Relaxed structures from a DFT study of these cases:
- cleavage on the (110) plane of BeSe (F-43m)
- the (110) surface of BeSe (F-43m); cut between atomic planes 1.83 Å apart, with Be and Se outermost on both sides

They can include metastable forms, forms that only their symmetry keeps from distorting, and reference structures, such as a clean host or a free molecule. Many lattices were held, and may come from another functional. Learned potentials proposed many of the starting structures, and made any amorphous part.

A slab (10 Be and 10 Se atoms), relaxed in r2SCAN with the first 4 atoms held:
20
Lattice="3.6538 0 0 0 5.1673 0 0 0 28.9" pbc="T T F"
Be 3.653 0 13.558
Se 1.826 1.292 13.558
Be 1.826 2.584 15.385
Se 3.653 3.875 15.385
Se 1.826 1.35 6.136
Be 3.653 0.344 6.677
Be 1.826 2.566 8.009
Se 3.653 3.861 8.078
Se 1.826 1.294 9.892
Be 3.653 5.161 9.92
Be 1.826 2.578 11.724
Se 3.653 3.872 11.737
Se 1.826 1.29 17.208
Be 3.653 5.165 17.216
Be 1.826 2.584 19.022
Se 3.653 3.884 19.05
Se 1.826 1.284 20.865
Be 3.653 5.156 20.934
Be 1.826 2.934 22.267
Se 3.653 3.942 22.81
